Computed values

[Zn(C8H4O4)(H2O)5] in water (octahedral, singlet, ligand bound by 1 carboxyl O; ligand, in any protonation state: phthalate) was studied in ωB97M-V/SMD//B3LYP-D4 with no outer waters, where its Wiberg bond order of the Zn–O(carboxyl) bond equals 0.14, its lowest Zn–O(H2O) WBI equals 0.10 and its maximum Zn–OH₂ Wiberg bond index equals 0.11.